[HSE] rhombohedral LaAlO3 (space group R-3c), Ca on La's site next to Ca on La's site: E_bind (Fermi level in the middle of the gap, energy cost of separating the pair) = -0.16 eV, E_bind (Fermi level at the conduction band minimum, energy cost of separating the pair) = -0.16 eV
[r2SCAN with HSE06 band edges] Ag2W2O7 (space group P-1), chromium substitutional on tungsten, site 2i at 0.23 0.25 0.72, in equilibrium with the phases into which the crystal would decompose: defect formation energy at the valence band maximum (q = 0) = 0.97 eV, defect formation energy at the valence band maximum (q = -1) = 2.43 eV, defect formation energy at the valence band maximum (q = -2) = 4.93 eV
[r2SCAN + SOC] Bi3AsTe6 (space group R3m), electrons (remark: The undoped crystal's own electrons and holes change the coefficient by 10 μV/K or more up to 10¹⁹ per cm³ at 300 K, up to 10¹⁹ at 600 K and up to 10²⁰ at 900 K, and the second set's often at heavier doping and lower temperature too. Those values, of which some even have their sign reversed, hang on the gap, and on giving electrons and holes the same relaxation time. r2SCAN usually makes a gap too narrow. HSE06 gives these bands a gap of 0.07 eV): Seebeck coefficient at 600 K and a carrier concentration of 1e+18 cm⁻³ = 1 μV K⁻¹, Seebeck coefficient at 600 K and a carrier concentration of 1e+19 cm⁻³ = -47 μV K⁻¹
[r2SCAN+rVV10 and r2SCAN] Sr3AsN (space group Imma): electron polaron mass = 0.50 m_e, m_pol (holes) = 1.0 m_e
[r2SCAN + SOC] Ni2S3 (space group R-3): MAE density = 0.0075 MJ/m³, magneto-crystalline anisotropy energy E_MCA = 0.0037 meV per magnetic atom
[r2SCAN with HSE06 band edges] Lu2Ge2O7 (space group P-1), antimony substitutional on germanium, site 2i at 0.23 0.94 0.35, in the growth that favours it most: defect formation energy at the valence band maximum (q = +1) = -2.05 eV, defect formation energy at the valence band maximum (q = 0) = 2.19 eV, defect formation energy at the valence band maximum (q = -1) = 5.57 eV
[r²SCAN] SrAuZn11 (space group C2/m), 197Au Mössbauer spectrum: electric quadrupole splitting at the gold nucleus = -0.26 mm/s, Vzz(Au) = -2.44 ×10²¹ V/m², asymmetry parameter of the electric field gradient at Au = 0.18
[r²SCAN] Os2MnAl (space group Fm-3m), 189Os Mössbauer spectrum: δ(Os) relative to the ¹⁸⁹Ir source = -0.06 mm/s, Os quadrupole coupling constant = 0.06 mm/s, Vzz(Os) = 0.086 ×10²¹ V/m², asymmetry parameter of the electric field gradient at Os = 0.00
[r2SCAN + SOC] TlPbCrCl6 (space group P312): orbital moment of Cr with magnetisation in the [0 0.09 1] direction = -0.021 μ_B, orbital moment of Cr with magnetisation in the [0 1 −0.11] direction = -0.021 μ_B
[r2SCAN+rVV10] Tl2CdSnS4 (space group I-42m): single-axis rms displacement u_rms (Tl, 298 K) = 0.200 Å, single-axis rms displacement u_rms (Cd, 298 K) = 0.169 Å, single-axis rms displacement u_rms (Sn, 298 K) = 0.120 Å, single-axis rms displacement u_rms (S, 298 K) = 0.130 Å
[r²SCAN] CaAuZn2Al (space group Imm2): abs(CQ) for Au = 136 MHz, highest NQR transition frequency for Au = 69.6 MHz
[r²SCAN] MnPd6Au (space group P4/mmm): abs(CQ) for Au = 18.5 MHz, highest NQR transition frequency for Au = 9.26 MHz
[r²SCAN] La2CrO6 (space group C2/c), at 300 K: upper cut-off frequency enclosing 50% of the integrated spectral thermal conductivity κ(ω) = 66 cm^-1
[r²SCAN] Y2PtGa (space group P4/mmm): Vzz(Pt) = 8.63 ×10²¹ V/m², asymmetry parameter of the electric field gradient at Pt = 0.00
[r2SCAN+rVV10] Pnma MoO3(100) on Fd-3m C(110): ideal work of separation (W_sep) = 0.91 J m⁻², interface dipole (ID) = 1.94 eV
[r²SCAN] Y3AuGa12 (space group P4/mmm): Vzz(Au) = 4.69 ×10²¹ V/m², asymmetry parameter of the electric field gradient at Au = 0.00, abs(CQ) for Au = 62.1 MHz, highest NQR transition frequency for Au = 31.0 MHz
[r²SCAN] CaIr2Al2 (space group P4/mbm): Vzz(Ir) = -27.0 ×10²¹ V/m², asymmetry parameter of the electric field gradient at Ir = 0.99
[r²SCAN] KAu(IO3)4 (space group C2): single-axis rms displacement u_rms (K, 298 K) = 0.166 Å, single-axis rms displacement u_rms (Au, 298 K) = 0.103 Å, single-axis rms displacement u_rms (I, 298 K) = 0.109 Å, single-axis rms displacement u_rms (O, 298 K) = 0.141 Å
[r²SCAN] Sc5O2 (space group C2/c): bulk resistivity times mean free path along the axis where the product is largest = 145 ×10⁻¹⁶ Ω m²
[r2SCAN+rVV10] hexagonal NiSb(0001)/tetragonal Zn3P2(101) interface: interface dipole (ID) = 0.32 eV
[r2SCAN+rVV10] tetragonal NbAs(001)/L12 Ni3Si(100) interface (remark: the work of separation and contact potential missed their lab checks): ideal work of separation (W_sep) = 4.20 J m⁻², shortest interatomic distance across the interface = 2.31 Å, contact potential difference (CPD) = -0.57 eV
[r²SCAN] Na3Np2TcN6 (space group C2/m): hull distance = 72 meV/atom
[r2SCAN+rVV10 with HSE06 band edges] film of orthorhombic BaTiO3(010) on tetragonal Bi2O2Se(103): conduction band offset (film relative to the substrate) = 0.93 eV
[r2SCAN + SOC] Tl2Zn3TcF12 (space group R-3m): MAE density = 0.036 MJ/m³, magneto-crystalline anisotropy energy E_MCA = 0.064 meV per magnetic atom
[r2SCAN + SOC] SrMnIrO6 (space group P312): Mn orbital moment for magnetization along the c axis = -0.021 μ_B, Ir orbital moment for magnetization along the c axis = -0.035 μ_B, O orbital moment for magnetization along the c axis = 0.016 μ_B, μ_orb of Ir (spins ∥ [1 −1 0]) = -0.009 μ_B, μ_orb of O (spins ∥ [1 −1 0]) = 0.010 μ_B
[r2SCAN + SOC] Rb5CoO2Se (space group P4/mmm): MAE density = -0.41 MJ/m³, magneto-crystalline anisotropy energy E_MCA = -0.71 meV per magnetic atom
[r²SCAN] diamond (C), neutral single vacancy, C-rich: unrelaxed defect formation energy = 7.09 eV, Δμ_tot = 0.0 μ_B
[r2SCAN+rVV10 with HSE06 band edges] Pna21 LiB3O5(100) on Fd-3m C(110): valence band offset (film relative to the substrate) = -2.21 eV, conduction band offset (film relative to the substrate) = 0.90 eV
[r2SCAN with HSE06 band edges] ZrP2O7 (space group Pnnm), Sc on Zr's site, in the growth that favours it most (remark: further charges may be stable; The perfect crystal gains by a distortion that a defect or a carrier set off in another calculation, so it is probably unstable at 0 K, and these numbers are for the undistorted form): defect formation enthalpy with the Fermi energy at midgap = 0.12 eV
[HSE] 2H-MoS2 (space group P6_3/mmc), antimony substitutional on molybdenum (remark: further charges may be stable): charge-state transition level (−1/0) referenced to the VBM = 0.23 eV, charge-state transition level (−1/0) under the CBM = 1.10 eV
[r²SCAN] Ba2PdAu6Si (space group R-3m), 197Au Mössbauer spectrum: electric quadrupole splitting at the gold nucleus = -3.19 mm/s, Vzz(Au) = -30.1 ×10²¹ V/m², asymmetry parameter of the electric field gradient at Au = 0.06
[r²SCAN] Ac2PtZn3 (space group Pmm2): lowest-energy plasmon = 11.13 eV